DFT results

Q: What does r²SCAN give for a P dopant on an O site in Y3Al5O12 garnet?
A: The Bader charge of the P atom (defect charge +7) is 3.88 e.

Task: estimate the r2SCAN+rVV10 result for P on As's site in Al4Sb3As (space group P-43m) (an ordered alloy).
Answer: Bader charge of the P atom (defect charge 0) -2.16 e

Q: What does r2SCAN+rVV10 give for a P dopant on a Sb site in ordered AlSb0.5As0.5 (space group P-4m2) (ordered alloy)?
A: The Bader charge of the P atom (defect charge 0) is -2.19 e.